Task: estimate the PBE result for Cd2SeTe(11-20) (P3m1, #156) (slab thickness = 13.3 Å) (remark: doubtful: it includes the strain energy of another functional's geometry).
Answer: surface energy per unit area 0.16 J/m^2

Q: What does PBE give for the (101) face of CuO (copper monoxide) (P42/mmc, #131) (slab thickness = 10.1 Å) (remark: doubtful: it includes the strain energy of another functional's geometry)?
A: The surface energy per unit area is 0.61 J/m^2.

Q: What does PET-OMAD-S (machine-learned potential) give for Na3LiS4(11-20) (P-6m2, #187) (slab thickness = 8.6 Å)?
A: The surface energy per unit area is 0.37 J/m^2.

Task: estimate the PBE result for TiTaSi2(11-20) (P-6m2, #187) (slab thickness = 8.7 Å) (remark: doubtful: it includes the strain energy of another functional's geometry).
Answer: surface energy per unit area 1.99 J/m^2

Q: What does LDA give for WMo3(010) (Cmmm, #65) (slab thickness = 6.7 Å) (remark: doubtful: it includes the strain energy of another functional's geometry)?
A: The surface energy per unit area is 3.39 J/m^2.

Q: What does PET-MAD-S 1.6 (machine-learned potential) give for the (010) surface of Cu2GeSe3 (Cc) (17.6 Å film)?
A: The surface energy per unit area is 0.40 J/m^2.

Q: What does PBEsol give for the (10-10) surface of 6H-ZnS (P63mc) (7.5 Å film) (remark: doubtful: it includes the strain energy of another functional's geometry)?
A: The surface energy per unit area is 0.88 J/m^2.

Q: What does WC give for rock-salt stannous telluride(001) (Fm-3m, #225) (slab thickness = 18.9 Å) (remark: doubtful: it includes the strain energy of another functional's geometry)?
A: The surface energy per unit area is 0.25 J/m^2.

Q: What does PBE give for the (11-20) surface of SnZnSeTe (R3m) (10.2 Å film) (remark: doubtful: it includes the strain energy of another functional's geometry)?
A: The surface energy per unit area is 0.00 J/m^2.

Q: What does r2SCAN give for antifluorite dilithium selenide(111) (slab thickness = 10.3 Å)?
A: The surface energy per unit area is 0.34 J/m^2.

Task: estimate the PET-OMat-S (machine-learned potential) result for the (001) surface of HfZrO4 (P21/c) (8.1 Å film).
Answer: surface energy per unit area 1.36 J/m^2

Task: estimate the PBE result for the (110) surface of zinc-blende GaP (F-43m) (11.7 Å film).
Answer: surface energy per unit area 0.75 J/m^2
Measurements on it find a surface energy of 0.94 J/m² ((110) face, fracture energy, fracture experiments).

Q: What does LDA give for InGaAl2N4(100) (I-4, #82) (slab thickness = 6.8 Å)?
A: The surface energy per unit area is 2.83 J/m^2.

Q: What does PBE+D3(BJ) give for rhombohedral diindium trioxide(0001) (slab thickness = 9.7 Å) (remark: doubtful: it includes the strain energy of another functional's geometry)?
A: The surface energy per unit area is 1.38 J/m^2.

Task: estimate the r2SCAN+D3(BJ) result for Sr2HfSnO6(100) (I4/m, #87) (slab thickness = 5.6 Å).
Answer: surface energy per unit area 1.42 J/m^2

Task: estimate the LDA result for the (010) surface of MgZn3O4 (Amm2) (3.8 Å film) (remark: doubtful: the cell's symmetry or starting geometry may have kept it from a lower structure).
Answer: surface energy per unit area 3.16 J/m^2

Task: estimate the PBE result for CoFe(110) (Pm-3m, #221) (slab thickness = 7.7 Å) (remark: doubtful: it includes the strain energy of another functional's geometry).
Answer: surface energy per unit area 1.70 J/m^2

Q: What does PBEsol give for Co2NiSi6(100) (Immm, #71) (slab thickness = 7.5 Å)?
A: The surface energy per unit area is 1.87 J/m^2.

Task: estimate the PBEsol result for Cu3Au-type HfRh3(111) (slab thickness = 4.5 Å).
Answer: surface energy per unit area 2.42 J/m^2

Task: estimate the PBEsol result for ScZrGa2(110) (Pmmm, #47) (slab thickness = 4.8 Å).
Answer: surface energy per unit area 1.49 J/m^2

Task: estimate the PBE result for rock-salt hafnium(III) nitride(001) (Fm-3m, #225) (slab thickness = 9.1 Å).
Answer: surface energy per unit area 1.53 J/m^2

Q: What does EAM (force field) give for dhcp aluminium(0001) (P63/mmc, #194) (slab thickness = 11.8 Å)?
A: The surface energy per unit area is 0.91 J/m^2.
When Al (Fm-3m) is measured, the mean surface energy is 0.98 J/m² (crystal-vapor).

Task: estimate the PET-OMat-S (machine-learned potential) result for zinc-blende gallium bismide(110) (F-43m, #216) (slab thickness = 13.4 Å).
Answer: surface energy per unit area 0.31 J/m^2

Task: estimate the PBE result for the (110) surface of Ba3Sr (Fm-3m) (10.3 Å film) (remark: doubtful: it includes the strain energy of another functional's geometry).
Answer: surface energy per unit area 0.33 J/m^2

Q: What does r2SCAN give for MoAlSi(0001) (P3212, #153) (slab thickness = 8.8 Å) (remark: doubtful: it includes the strain energy of another functional's geometry)?
A: The surface energy per unit area is 2.18 J/m^2.

Task: estimate the PW91 result for ZrTi4N5(001) (I4/m, #87) (slab thickness = 6.4 Å) (remark: doubtful: it includes the strain energy of another functional's geometry).
Answer: surface energy per unit area 1.26 J/m^2

Q: What does revPBE give for Pt2Mo-type VNi2(001) (slab thickness = 11.3 Å) (remark: doubtful: it includes the strain energy of another functional's geometry)?
A: The surface energy per unit area is 2.48 J/m^2.

Q: What does PET-MAD-S 1.6 (machine-learned potential) give for NbSn2(010) (Fddd, #70) (slab thickness = 5.0 Å)?
A: The surface energy per unit area is 1.09 J/m^2.

Q: What does optB88-vdW give for Zr2NbCN2(010) (Imm2, #44) (slab thickness = 6.8 Å) (remark: doubtful: it includes the strain energy of another functional's geometry)?
A: The surface energy per unit area is 1.67 J/m^2.

Q: What does PET-MAD-S 1.6 (machine-learned potential) give for the (11-20) surface of Ga2NAs (R3m) (5.4 Å film)?
A: The surface energy per unit area is 0.50 J/m^2.

Q: What does PBEsol give for the (101) face of InTe (indium(II) telluride) (I4/mcm, #140) (slab thickness = 8.1 Å)?
A: The surface energy per unit area is 0.43 J/m^2.

Task: estimate the PBEsol result for the (100) surface of Sc2InAl2N5 (C2/m) (8.8 Å film).
Answer: surface energy per unit area 2.82 J/m^2